Q: What does a mean-field microkinetic model on rev-vdW-DF2 (worse than guessing on published processes) give for the thermal ALD process for CoSi<sub>2</sub> with CoCl<sub>2</sub> as the first precursor and Si<sub>3</sub>H<sub>8</sub> as the second reactant on Si-terminated CoSi<sub>2</sub>(111) (doses: 10 Pa for 2 s then 100 Pa for 10 s, with 5 s purges) (remark: this model missed its lab check; growth from the precursor alone may be false; some by-products' volatility is assumed; saturation is unsure, as dense layers rebuild the surface; self-limited growth; the amount may depend on the film's assumed reach; growth may be false, as a reactant would probably just condense)?
A: The net Co atom uptake per ALD cycle at 200 °C is 15 atoms/nm² and the net Si atom uptake per ALD cycle at 200 °C is 30 atoms/nm².

Q: What does a mean-field microkinetic model on r2SCAN+rVV10//rev-vdW-DF2 (worse than guessing on published processes) give for the CpCo(CO)2/purge/SiH<sub>4</sub>/purge/H<sub>2</sub>/purge cycle for thermal CoSi ALD on the Co/Si-terminated CoSi(100) substrate (doses: 10 Pa for 2 s then 100 Pa for 10 s then 100 Pa for 10 s, with 5 s purges) (remark: this model missed its lab check; growth from the precursor alone may be false; the model has no sink for the precursor's carbon, so any that stays limits growth; the slab's lower magnetic state isn't used; no growth of CoSi, with solid SiC favoured; that may be false, as this functional puts deposition too far uphill)?
A: The net Co atom uptake per ALD cycle at 100 °C is 0.00 atoms/nm², the net Si atom uptake per ALD cycle at 100 °C is 0.00 atoms/nm², the net Co atom uptake per ALD cycle at 200 °C is 0.00 atoms/nm², the net Si atom uptake per ALD cycle at 200 °C is 0.00 atoms/nm², the net Co atom uptake per ALD cycle at 300 °C is 0.00 atoms/nm² and the net Si atom uptake per ALD cycle at 300 °C is 0.00 atoms/nm².